DFT results

## ordered Ba0.5Ca0.5O (Pmma)
rigid-ion Morse (force field) results
remark: doubtful: the cell and its end members may not have kept one structure
energy of mixing from BaO and CaO in the P63/mmc structure: 177.7 meV/atom

## BaSr2CaSe4 (P2/m), uniaxial strain ∥ [100]: -1%
HSE06 hybrid DFT results
lattice constant a: 7.629 Å
lattice constant b: 4.460 Å
lattice constant c: 7.734 Å
density: 4.471 g/cm³
mean distance to the nearest neighbour: 3.107 Å
shortest distance from Sr to its first shell of neighbours: 3.078 Å

## TiSiC2 (P-4m2), uniaxial strain ∥ [001]: -2%
r2SCAN meta-GGA results
lowest optical phonon at the zone centre (negative if imaginary): 156.3 cm⁻¹

## MgCdPtO4 (Imma)
r2SCAN+D3(BJ)-ATM results
mean electron mass: 0.46 m_e